First-principles data

Within DFT (r2SCAN), Nb5Cr (No. 65) is found to have a longest distance from Cr to its first shell of neighbours of 2.857 Å.